Calculated properties

bare monoclinic HfO2(001), surface Hf atom (bonded to 4 O, and to Cl of the adsorbate; 0.5 Å below the adsorbate-free surface's top heavy atom) beside reacted MoO2Cl2 (split into ClMoO2 (on Hf and O) and Cl (on Hf)), coverage 0.95 per nm²; r2SCAN ΔSCF on r2SCAN+rVV10 geometries (remark: its lab check passed, but had no case like this; the surface is metastable, as it has a lower form; other products may be lower; less sure for a transition metal in a compound); core-level Hf 4f7/2 binding-energy shift (relative to the substrate's own line) 0.17 eV; initial-state part of the Hf 4f7/2 shift (relative to the substrate's own line) 0.04 eV; final-state (screening) part of the Hf 4f7/2 shift (relative to the substrate's own line) 0.13 eV